(110)-oriented Pt$_{3}$Ti$_{2}$ surface (Cmcm)
functional: DFT-r2SCAN
work function Φ: 4.10 eV

Cu2InBSe4 (I-42m)
functional: DFT-r2SCAN
net magnetic moment μ: 0.00 μB/atom